First-principles data

- reaction Rh(acac)(cod)* → Rh(cyclo[CH2CH2CHCHCH2CHCHCH])(acac)* + H* on Rh(111), acac: acetylacetonate, cod: 1,5-cyclooctadiene: r2SCAN+rVV10//rev-vdW-DF2 (remark: the same calculation in rev-vdW-DF2 missed its lab check; the slab's lower magnetic state isn't used) forward activation barrier from the adsorbed reactant 0.71 eV, E_a,app (from the gas-phase reactant) -2.67 eV
- CH3NH2* fragmentation step giving CH3* + NH2* on an Mo(111) slab: RPBE//rev-vdW-DF2 forward activation barrier from the adsorbed reactant 1.76 eV, E_a,app (from the gas-phase reactant) 1.04 eV
- the reaction CH2CHCH2* → CH2CCH2* + H* on Ir(211): r2SCAN+rVV10//rev-vdW-DF2 (remark: the same calculation in rev-vdW-DF2 missed its lab check) forward activation barrier from the adsorbed reactant 0.71 eV
- bond scission of adsorbed CH2CHC that gives CHCHC* and H* on ruthenium (10-15): optB88-vdW//rev-vdW-DF2 (remark: the same calculation in rev-vdW-DF2 missed its lab check) forward activation barrier from the adsorbed reactant 0.36 eV
- the reaction Al(Me-amd)(C2H5)2* → Al(Me-amd)(C2H5)* + C2H5* on Al-terminated θ-CuAl2(001), Me-amd: N,N'-dimethylacetamidinate: rev-vdW-DF2 (remark: this method missed its lab check; the saddle has no imaginary mode on a rigid slab) forward activation barrier from the adsorbed reactant 0.54 eV, E_a,app (from the gas-phase reactant) -1.25 eV
- elementary step *SiCl3N(C(CH3)(NCH(CH3)2))(CH(CH3)2) → *SiCl3 + *iPr-amd on the Si termination of CoSi2(111), iPr-amd: N,N'-diisopropylacetamidinate: r2SCAN+rVV10//rev-vdW-DF2 (remark: the same calculation in rev-vdW-DF2 missed its lab check; a lower, chelated state may have been missed; a lower path, on which other bonds change too, may exist) forward activation barrier from the adsorbed reactant 2.49 eV
- the reaction SiF3I* → SiF3* + I* on Si-terminated C49-TiSi2(021) (axes a < c < b): rev-vdW-DF2 (remark: this method missed its lab check) forward activation barrier from the adsorbed reactant 0.28 eV, E_a,app (from the gas-phase reactant) -0.02 eV
- dissociation of adsorbed MoOBr4 into adsorbed MoOBr3 and Br on Mo/Si-terminated tetragonal MoSi2(110): RPBE//rev-vdW-DF2 (remark: the barrier may be too low, as DFT didn't follow the whole path) forward activation barrier from the adsorbed reactant 0.31 eV, E_a,app (from the gas-phase reactant) -3.22 eV
- the reaction cyclo[CH(Si)CHCHCHCH]* → (Cp)* + Si* on Si-terminated MnP-type RhSi(011) (axes b < a < c): optB88-vdW//rev-vdW-DF2 (remark: the same calculation in rev-vdW-DF2 missed its lab check) forward activation barrier from the adsorbed reactant 0.40 eV